At the DFT (PBE) level, a neutral Li vacancy (next to 4 Li, 3 Mg and 3 Si) in Li4CaMgSi2 (R3m) (32-atom cell) shows a DOS near EF (about ±0.4 eV) of 0.207 states/eV per atom. According to r2SCAN meta-GGA, a neutral tin interstitial in Li3Ag3Sn2 (#25) (biaxially strained by -1% in the (001) plane (ordered-cell indices), supercell of 32 atoms) has a DOS near EF (about ±0.4 eV) of 0.230 states/eV per atom. At the DFT (PBEsol) level, Mn substituting for Fe in L10 NiFe (P4/mmm) (1 in 16) shows a DOS near EF (about ±0.4 eV) of 0.862 states/eV per atom, a spin polarization near the Fermi level of -15.72 %, a M_tot per cell of 49.84 Bohr magnetons and a maximum local spin moment of 2.581 Bohr magnetons. At the WC level, Mg2AuCu3 (#166) (-0.75% biaxial epitaxial strain on (0001), i.e. {111} referred to the cubic parent cell) shows a DOS near EF (about ±0.4 eV) of 0.379 states/eV per atom. According to AM05, neutral interstitial carbon in fluorite-type NiSi2 (supercell size: 24 atoms) has a DOS near EF (about ±0.4 eV) of 0.271 states/eV per atom. According to DFT (PBE), a neutral sulfur-site vacancy (next to 2 Re and 1 Ta) in TaReS2Te2 (#44) (supercell size: 24 atoms) has a DOS near EF (about ±0.4 eV) of 0.556 states/eV per atom. According to WC, aluminum replacing cobalt (site 2 of 3) in FeCo5 (#187) (Al doping level: 20%) has a DOS near EF (about ±0.4 eV) of 1.112 states/eV per atom, a spin polarization near the Fermi level of -24.18 %, a M_tot per cell of 7.317 Bohr magnetons and a maximum local spin moment of 2.275 Bohr magnetons. According to r2SCAN+SOC, tungsten replacing titanium in NiAs-type TiS (1 out of 18) has a DOS near EF (about ±0.4 eV) of 0.605 states/eV per atom. At the r2SCAN meta-GGA level, lanthanum replacing thorium in YTh3 (#221) (1 out of 24) shows a DOS near EF (about ±0.4 eV) of 1.506 states/eV per atom. At the DFT (PBE) level, ordered InTe0.5Se0.5 (#123) shows a DOS near EF (about ±0.4 eV) of 0.418 states/eV per atom, a Hill-averaged shear modulus GH of 21.24 GPa, a Hill-averaged Young's modulus of 54.95 GPa, an excess enthalpy over a mechanical mixture of Fm-3m InTe and Fm-3m InSe of 22.83 meV/atom, a Poisson's ratio (Hill) of 0.293 and a longitudinal sound velocity vl (polycrystalline) of 3.388 km s⁻¹. At the r2SCAN meta-GGA level, gold replacing cobalt in HfCoNiSi2 (#12) (1 out of 6) shows a DOS near EF (about ±0.4 eV) of 0.416 states/eV per atom, a spin polarization near the Fermi level of -4.36 % and a maximum local spin moment of 0.965 Bohr magnetons. At the DFT (PBEsol) level, Cu2Ag4GaSn (Amm2) shows a DOS near EF (about ±0.4 eV) of 0.299 states/eV per atom. According to DFT (PBEsol), a neutral nickel-site vacancy in PdNi (#187) (supercell size: 36 atoms) has a DOS near EF (about ±0.4 eV) of 1.600 states/eV per atom, a spin polarization near the Fermi level of -63.59 %, a M_tot per cell of 18.27 Bohr magnetons and a maximum local spin moment of 0.824 Bohr magnetons. According to DFT-LDA, a neutral arsenic-site vacancy in SbAs (#160) (supercell size: 32 atoms) has a DOS near EF (about ±0.4 eV) of 0.296 states/eV per atom. At the DFT (PBEsol) level, TiVGeSi3 (#5) shows a DOS near EF (about ±0.4 eV) of 0.367 states/eV per atom. At the revPBE+D3(BJ) level, Cd substituting for In (site 2 of 2) in In3AlSb3As (Pmmm) (8.33% Cd) shows a DOS near EF (about ±0.4 eV) of 0.490 states/eV per atom. According to r2SCAN meta-GGA, neutral gallium on the aluminum site in GaAlNAs (#156) (supercell size: 36 atoms) (remark: doubtful) has a DOS near EF (about ±0.4 eV) of 0.093 states/eV per atom. At the DFT (PBE) level, a neutral titanium-site vacancy in TiW (#65) (supercell size: 32 atoms) shows a DOS near EF (about ±0.4 eV) of 1.203 states/eV per atom. At the DFT (PBE) level, a neutral aluminum-site vacancy in LuReNiAl (#216) (supercell size: 32 atoms) shows a DOS near EF (about ±0.4 eV) of 0.901 states/eV per atom. At the DFT-LDA level, Ag7Au5In2Sn2 (#121) shows a DOS near EF (about ±0.4 eV) of 0.305 states/eV per atom. At the r2SCAN meta-GGA level, palladium replacing gold (next to 10 Au and 2 Sn) in ζ′-Au5Sn (Pd doping level: 5%) shows a DOS near EF (about ±0.4 eV) of 0.284 states/eV per atom. At the r2SCAN meta-GGA level, oxygen replacing nitrogen in Ta2CN (#156) (-3% equibiaxial strain parallel to (0001), O doping level 25%) shows a DOS near EF (about ±0.4 eV) of 0.422 states/eV per atom. According to DFT (PBE), gallium replacing rhodium in CsCl-type RhAl (1 out of 16) has a DOS near EF (about ±0.4 eV) of 0.374 states/eV per atom. According to DFT (PBEsol), AgInOSe (#24) (remark: doubtful) has a DOS near EF (about ±0.4 eV) of 0.074 states/eV per atom.